First-principles data

Q: What does vdW-DF3-opt2 give for Ti3NbN [#221]?
A: The mean atomic volume is 14 Å³/atom.

Task: estimate the PBEsol result for Co2NbSi2 [#139] (+2.4% biaxial strain in the (100) plane, other dimensions held).
Answer: lowest Γ-point phonon frequency excluding acoustic modes (imaginary reported as negative) 131.7 cm-1

Task: estimate the PBEsol result for Pb4CdSe5 [#87].
Answer: E_f -0.5 eV atom⁻¹

Task: estimate the HSE06 result for BeSiP2 [#33].
Answer: density ρ 2.479 g/cm³, mean distance to the closest neighbouring atom 2.184 angstrom, lattice parameter a 6.214 angstrom, unit-cell parameter b 7.192 angstrom, c-axis lattice parameter 5.939 angstrom and average distance from the P site to its 4 nearest neighbors 2.210 angstrom

Task: estimate the BLYP result for SrCa2Au [#99].
Answer: density of electronic states g(E) within roughly 0.2 eV on either side of the Fermi level 0.846 states/eV per atom, mean Fermi velocity ⟨v_F⟩ 3.616 10⁵ m/s, orientationally averaged unscreened plasma frequency 3.542 eV, Drude ħω_p (ab-plane component) 3.457 eV, Drude plasma energy ħω_p along the c axis 3.707 eV and (ρλ)_avg over directions 20.43 10⁻¹⁶ Ω m²

Q: What does PET-MAD-S 1.6 (machine-learned potential) give for Ga3Al3P4As2 [#25] (remark: without LO-TO splitting)?
A: The maximum zone-center phonon frequency (no LO-TO splitting) is 447 cm-1.

Q: What does WC give for Ag6InSn [#225] (remark: doubtful: it includes the strain energy of another functional's geometry)?
A: The E_f is 0.0 eV atom⁻¹.

Task: estimate the LDA result for 1T-SnSe2 [#164] (+1.12% shear strain between [11-20] and [0001]).
Answer: strain energy per atom 0.105 meV per atom and τ 0.114 GPa

Q: What does PBEsol give for Mg2In3GaO8 [R-3m]?
A: The direction-averaged hole mass m_h (harmonic mean) is 1.326 mₑ, the G_VRH is 62.73 GPa, the E_VRH is 164.7 GPa, the second-order elastic constant C11 is 238.8 GPa and the second-order elastic constant C12 is 106.8 GPa.

Q: What does GFN1-xTB (tight binding) give for In3BP4 [P-4m2] (remark: without LO-TO splitting)?
A: The maximum zone-center phonon frequency (no LO-TO splitting) is 570 cm-1.

Q: What does PBEsol give for Ba2GeSe4 [#11] (remark: doubtful)?
A: The average ε_∞ is 6.502 and the isotropically averaged refractive index n(λ → ∞) is 2.550.

Q: What does r2SCAN give for ordered RbLiTe0.25Se0.75 [#107] (remark: doubtful)?
A: The direction-averaged hole mass m_h (harmonic mean) is 0.950 mₑ.

Task: estimate the PET-MAD-S 1.6 (machine-learned potential) result for Sn2S5 [C2/m] (remark: without LO-TO splitting).
Answer: maximum zone-center phonon frequency (no LO-TO splitting) 457 cm-1

Task: estimate the r2SCAN+rVV10 result for HfSnSe2Te2 [#164].
Answer: density ρ 6.742 g/cm³, mean distance to the closest neighbouring atom 2.804 angstrom, lattice parameter a 3.915 angstrom, c-axis lattice parameter 13.18 angstrom and average distance from the Sn site to its 6 nearest neighbors 2.901 angstrom

Task: estimate the PBEsol result for MgSnTe2 [#166] (remark: without LO-TO splitting).
Answer: maximum zone-center phonon frequency (no LO-TO splitting) 246 cm-1

Q: What does r2SCAN0 give for ordered Ga0.2Al0.8As [#119]?
A: The calculated E_g^dir is 2.984 eV.